{"formula": "AgZn2I5", "sg": "P1", "case": "at a pressure of 4.5 GPa", "xc": "r²SCAN", "remark": "without LO-TO splitting", "highest optical phonon frequency at Γ [cm-1]": 215}
{"formula": "MgGeBi2", "sg": "I-42d", "xc": "MACE-MPA-0 (machine-learned potential)", "remark": "without LO-TO splitting", "highest optical phonon frequency at Γ [cm-1]": 221}
{"formula": "Zn2Sb2O7", "sg": "C2/m", "xc": "Hartree-Fock", "remark": "without LO-TO splitting", "highest optical phonon frequency at Γ [cm-1]": 1022}
{"formula": "LaPdAuZn", "sg": "R3m", "xc": "HSE06", "remark": "without LO-TO splitting", "highest optical phonon frequency at Γ [cm-1]": 170}
{"formula": "Ta2W", "sg": "I4/mmm", "xc": "PBEsol", "remark": "without LO-TO splitting", "highest optical phonon frequency at Γ [cm-1]": 176}
{"formula": "CsKLi4AsP", "sg": "Pmm2", "xc": "PBEsol+D3(BJ)", "remark": "without LO-TO splitting", "highest optical phonon frequency at Γ [cm-1]": 478}
{"formula": "Hf2ZrRh", "sg": "P4/mmm", "case": "uniaxially strained by -0.8% along [110]", "xc": "SG4", "remark": "without LO-TO splitting", "highest optical phonon frequency at Γ [cm-1]": 188}
{"formula": "rock-salt barium telluride", "case": "+3% equibiaxial strain in (110), other strain components zero", "xc": "rev-vdW-DF2", "remark": "without LO-TO splitting", "highest optical phonon frequency at Γ [cm-1]": 88}
{"formula": "AgAl3", "sg": "Pmmm", "case": "keeping the NiAl3 lattice", "xc": "EAM (force field)", "remark": "doubtful: it relaxed to a cell whose proportions differ from the given one's by over 8%; without LO-TO splitting", "highest optical phonon frequency at Γ [cm-1]": 320}
{"formula": "LaY2NC2", "sg": "P-3m1", "case": "-1% equibiaxial strain in (0001)", "xc": "r²SCAN", "remark": "without LO-TO splitting", "highest optical phonon frequency at Γ [cm-1]": 482}
{"formula": "Ga3Al2AsSb4", "sg": "R3m", "case": "uniaxially strained by -0.8% along [0001]", "xc": "PET-MAD-S 1.6 (machine-learned potential)", "remark": "without LO-TO splitting", "highest optical phonon frequency at Γ [cm-1]": 330}
{"formula": "CdZn4S4Se", "sg": "R3m", "xc": "PET-OMAD-S (machine-learned potential)", "remark": "without LO-TO splitting", "highest optical phonon frequency at Γ [cm-1]": 333}
{"formula": "ZrPt2Cu", "sg": "I4/mmm", "xc": "EAM (force field)", "remark": "doubtful: it relaxed to a cell whose proportions differ from the given one's by over 8%; without LO-TO splitting", "highest optical phonon frequency at Γ [cm-1]": 224}
{"formula": "LiRu2Si", "sg": "Fm-3m", "case": "on the lattice of LiCo2Si", "xc": "MACE-MPA-0 (machine-learned potential)", "remark": "without LO-TO splitting", "highest optical phonon frequency at Γ [cm-1]": 668}
{"formula": "Ba2Pb2P2O", "sg": "I4/mmm", "xc": "r²SCAN", "remark": "without LO-TO splitting", "highest optical phonon frequency at Γ [cm-1]": 212}
{"formula": "Mg3RhGa2", "sg": "Immm", "case": "uniaxially strained by -1% along [100]", "xc": "MACE-MPA-0 (machine-learned potential)", "remark": "doubtful: it relaxed to a cell whose proportions differ from the given one's by over 8%; without LO-TO splitting", "highest optical phonon frequency at Γ [cm-1]": 274}
{"formula": "Pd2PtIn3", "sg": "P-3m1", "xc": "PBEsol", "remark": "without LO-TO splitting", "highest optical phonon frequency at Γ [cm-1]": 153}
{"formula": "LiScNiGe", "sg": "F-43m", "xc": "WC", "remark": "without LO-TO splitting", "highest optical phonon frequency at Γ [cm-1]": 447}
{"formula": "Pt5Se6Te4", "sg": "P3m1", "case": "+1.5% uniaxial strain along [11-20]", "xc": "rVV10", "remark": "without LO-TO splitting", "highest optical phonon frequency at Γ [cm-1]": 189}
{"formula": "Hg2GeSiAs4", "sg": "I-4", "xc": "r²SCAN", "remark": "without LO-TO splitting", "highest optical phonon frequency at Γ [cm-1]": 366}
{"formula": "RuPd2NiGe2", "sg": "P-4m2", "case": "uniaxially strained by +1% along [001]", "xc": "PBEsol", "remark": "without LO-TO splitting", "highest optical phonon frequency at Γ [cm-1]": 282}
{"formula": "TaPt8", "sg": "I4/mmm", "xc": "EAM (force field)", "remark": "without LO-TO splitting", "highest optical phonon frequency at Γ [cm-1]": 145}
{"formula": "VTeCl", "sg": "C2/m", "xc": "r²SCAN+D3(BJ)", "remark": "without LO-TO splitting", "highest optical phonon frequency at Γ [cm-1]": 346}
{"formula": "Ba2ZrSnO6", "sg": "Fm-3m", "case": "at a pressure of 4.5 GPa", "xc": "r²SCAN", "remark": "without LO-TO splitting", "highest optical phonon frequency at Γ [cm-1]": 809}